Computed values

SiO2 on Si(001) (model 3), Si atom (bonded to 1 H at 1.51 Å and 3 Si at 2.35 Å; bonded to the added H; 5.0 Å into the Si from the interface) at a Si vacancy with added 3 H (charge -1; 3.3 Å into the Si from the interface) in a stack | r2SCAN ΔSCF on HSE06 geometries (remark: atoms' shifts narrowly missed their lab check; one small model of the interface; the frozen core made Si's shifts 12% too large in test molecules) | Si 2p BE shift (zero at the mean line inside defect-free Si): -0.48 eV
monoclinic HfO2(001) on amorphous SiO2, Si atom (bonded to 3 O at 1.60 to 1.64 Å and 1 N at 1.85 Å; bonded to the added N; 1.3 Å into the amorphous SiO2 from the interface) at an O vacancy with added N (charge +3; 0.6 Å into the amorphous SiO2 from the interface) in a stack | r2SCAN ΔSCF on HSE06 geometries (remark: atoms' shifts narrowly missed their lab check; one small model of the interface; includes a wider rearrangement of the stack; atoms move off their sites; the atoms were relaxed in a higher electronic state; a final state kept from drawing electrons into an empty level; the frozen core made Si's shifts 12% too large in test molecules) | Si 2p core-level shift relative to the same atom in the defect-free structure: 1.13 eV
Si4O5N2/Si(001) stack, Si atom (bonded to 1 N at 1.80 Å and 3 Si at 2.29 to 2.45 Å; 1.0 Å from the defect's centre; 1.3 Å into the amorphous Si4O5N2 from the interface) at an N vacancy (charge -1; 1.6 Å into the amorphous Si4O5N2 from the interface) in a stack | HSE06 ΔSCF (remark: atoms' shifts narrowly missed their lab check; one small model of the interface; the frozen core made Si's shifts 12% too large in test molecules; not converged with the cell's size) | Si 2p core-level shift relative to the same atom in the defect-free structure: -2.12 eV
HfO2/SiO2/Si0.75Ge0.25(001) (channel strained to Si), Si atom (bonded to 2 Si at 2.31 to 2.35 Å and 1 Ge at 2.40 Å; 2.4 Å from the defect's centre; 1.7 Å into the Si0.75Ge0.25 from the Si0.75Ge0.25/SiO2 interface at the channel's upper face) at a Si vacancy with added 3 H (charge -1; 3.2 Å into the Si0.75Ge0.25 from the Si0.75Ge0.25/SiO2 interface at the channel's upper face) in a stack | PBEsol ΔSCF on HSE06 geometries (remark: atoms' shifts narrowly missed their lab check; one small model of the interface; the alloy is an ordered stand-in; the frozen core made Si's shifts 12% too large in test molecules) | Si 2p core-level shift relative to the same atom in the defect-free structure: -1.15 eV | Si 2p initial-state shift referenced to the same atom without the defect: -1.12 eV | core-hole screening contribution to the Si 2p shift with respect to the same atom in the absence of the defect: -0.03 eV
SiO2 on Si0.75Ge0.25(001) strained to Si, Si atom (bonded to 1 O at 1.68 Å, 2 Si at 2.34 to 2.46 Å and 1 Ge at 2.44 Å; 1.4 Å from the defect's centre; 0.9 Å into the amorphous SiO2 from the interface) at an O vacancy (charge 0; 1.8 Å into the amorphous SiO2 from the interface) in a stack | HSE06 ΔSCF (remark: atoms' shifts narrowly missed their lab check; one small model of the interface; the alloy is an ordered stand-in; the frozen core made Si's shifts 12% too large in test molecules; includes this model's interface dipole) | Si 2p XPS chemical shift relative to the average binding energy inside defect-free Si0.75Ge0.25: 1.17 eV
nitrided SiO2 on the 4H-SiC{0001} faces, Si atom (bonded to 4 C at 1.79 to 1.96 Å; 1.8 Å from the defect's centre; 1.4 Å into the 4H-SiC from the interface at the C face (000-1) of 4H-SiC) at a C dangling bond (backed by three Si) (charge -1; 0.9 Å into the 4H-SiC from the interface at the C face (000-1) of 4H-SiC) in a stack | PBEsol ΔSCF on HSE06 geometries (remark: atoms' shifts narrowly missed their lab check; one small model of the interface; the frozen core made Si's shifts 12% too large in test molecules) | Si 2p core-level shift relative to the same atom in the defect-free structure: -0.87 eV | Si 2p initial-state shift referenced to the same atom without the defect: -0.84 eV | core-hole screening contribution to the Si 2p shift with respect to the same atom in the absence of the defect: -0.03 eV
HfO2-on-SiO2 dielectric stack on the (001) surface of silicon, Si atom (bonded to 3 O at 1.61 to 1.70 Å and 1 Si at 2.38 Å; 1.1 Å from the defect's centre; 1.2 Å into the amorphous SiO2 from the SiO2/HfO2 interface nearest the channel's upper face) at an O vacancy (charge 0; 1.6 Å into the amorphous SiO2 from the SiO2/HfO2 interface nearest the channel's upper face) in a stack | r2SCAN ΔSCF on HSE06 geometries (remark: atoms' shifts narrowly missed their lab check; one small model of the interface; a final state kept from drawing electrons into an empty level; the frozen core made Si's shifts 12% too large in test molecules) | Si 2p core-level shift relative to the same atom in the defect-free structure: -0.43 eV
β-gallium sesquioxide, Si-Be pair (Si(Ga)–Be(Ga)), charge 0, on the Ga site with 4 O at 1.84 to 1.87 Å, atom: Si with 4 O at 1.64 to 1.67 Å, part of the defect | r2SCAN ΔSCF (remark: such values missed their lab check; the frozen core may make Si's shifts 10 to 20% too large) | Si 2p BE shift referenced to the silicon-on-gallium defect with charge +1: -0.41 eV | initial-state component of the Si 2p XPS chemical shift, referenced to silicon substituting for gallium in the +1 charge state: -0.42 eV | final-state contribution to the Si 2p core-level shift relative to Si on the Ga site in charge state +1: 0.01 eV
zinc-blende SiGe in F-43m, substitutional Pt impurity at the Si site, an ordered alloy, charge +2, atom: Si with 4 Ge at 2.39 to 2.42 Å, 4.0 Å from the defect | PBEsol ΔSCF on r2SCAN geometries (remark: such values missed their lab check; one k-point can split like atoms by about 0.3 eV; the frozen core may make Si's shifts 10 to 20% too large; less sure, as charge may have moved towards the hole) | ΔEB(Si 2p) relative to the perfect crystal: 0.37 eV
4H-carborundum, Cl-C pair (Cl(C)–C(Si)), 4H polytype, charge +3, on the Si site with 4 C at 1.88 to 1.89 Å and the C site with 4 Si at 1.88 to 1.90 Å, atom: Si with 3 C at 1.82 Å and 1 Cl at 2.22 Å, 2.2 Å from the defect | PBEsol ΔSCF on r2SCAN geometries (remark: such values missed their lab check; the frozen core may make Si's shifts 10 to 20% too large) | Si 2p core-level shift relative to the same site in the perfect crystal: 1.85 eV | Si 2p XPS chemical shift vs. the mean of all silicon sites in the defect-free crystal: 1.83 eV
Hf0.5Zr0.5O2/SiO2 on Si(001), Si atom (bonded to 4 O at 1.59 to 1.77 Å; 2.9 Å from the defect's centre; 1.5 Å into the amorphous SiO2 from the Si/SiO2 interface at the channel's lower face) at an O vacancy (charge +2; 2.3 Å into the amorphous SiO2 from the SiO2/Hf0.5Zr0.5O2 interface nearest the channel's lower face) in a stack | HSE06 ΔSCF (remark: atoms' shifts narrowly missed their lab check; one small model of the interface; includes a wider rearrangement of the stack; atoms move off their sites; the frozen core made Si's shifts 12% too large in test molecules; includes this model's interface dipole) | Si 2p BE shift (zero at the mean line inside defect-free Si): 4.51 eV
amorphous Al2O3/amorphous SiO2 heterostructure, Si atom (bonded to 4 O at 1.58 to 1.81 Å; 2.4 Å from the defect's centre; 4.5 Å into the amorphous SiO2 from the interface) at an O vacancy (charge +2; 2.9 Å into the amorphous SiO2 from the interface) in a stack | HSE06 ΔSCF (remark: atoms' shifts narrowly missed their lab check; one small model of the interface; the frozen core made Si's shifts 12% too large in test molecules) | ΔEB(Si 2p) referenced to the average line position inside the a-SiO2 layer without the defect: 2.65 eV
SiO2 on Si0.5Ge0.5(001) strained to Si, Si atom (bonded to 1 O at 1.68 Å, 1 Ge at 2.41 Å and 2 Si at 2.41 to 2.58 Å; 1.4 Å from the defect's centre; 0.4 Å into the Si0.5Ge0.5 from the interface) at an O vacancy (charge 0; 0.7 Å into the amorphous SiO2 from the interface) in a stack | r2SCAN ΔSCF on HSE06 geometries (remark: atoms' shifts narrowly missed their lab check; one small model of the interface; the alloy is an ordered stand-in; the frozen core made Si's shifts 12% too large in test molecules) | Si 2p core-level shift relative to the same atom in the defect-free structure: -0.51 eV
fully strained Si0.75Ge0.25 on Si(001), Si atom (bonded to 3 Si at 2.34 to 2.43 Å; 2.1 Å from the defect's centre; 7.6 Å into the Si0.75Ge0.25 from the other interface) at a Si vacancy (charge -2; 7.6 Å into the Si0.75Ge0.25 from the interface) in a stack | PBEsol ΔSCF on HSE06 geometries (remark: atoms' shifts narrowly missed their lab check; one small model of the interface; the frozen core made Si's shifts 12% too large in test molecules) | Si 2p XPS chemical shift relative to the average binding energy inside defect-free Si0.75Ge0.25: -0.77 eV | initial-state term of the Si 2p XPS chemical shift, measured from the mean peak position within the Si0.75Ge0.25 layer of the defect-free model: -0.58 eV | screening contribution to the Si 2p core-level shift, referenced to the average inside the Si0.75Ge0.25 without the defect: -0.19 eV
cubic yttrium sesquioxide in Ia-3, Si-N pair (Si(Y)–N(O)), charge 0, on the Y site with 6 O at 2.25 to 2.33 Å, atom: Si with 3 O at 1.72 to 1.73 Å and 1 N at 1.74 Å, part of the defect | PBEsol ΔSCF on r2SCAN geometries (remark: such values missed their lab check; the frozen core may make Si's shifts 10 to 20% too large) | Si 2p BE shift referenced to the silicon-on-yttrium defect with charge +1: -0.90 eV
Mo(110)–amorphous SiO2–Mo(110) junction with O added at an areal density of 1.8 nm⁻², Si atom (bonded to 4 O at 1.57 to 1.67 Å; 3.0 Å from the defect's centre; 4.5 Å into the amorphous SiO2 from the electrode's outer plane) at Mg on Si's site (3.2 Å into the amorphous SiO2 from the electrode's outer plane) in a stack | r2SCAN ΔSCF (remark: atoms' shifts narrowly missed their lab check; one small model of the interface; the stack has a lower, rebuilt form; includes a wider rearrangement of the stack; the frozen core made Si's shifts 12% too large in test molecules) | Si 2p core-level shift relative to the same atom in the defect-free structure: -0.60 eV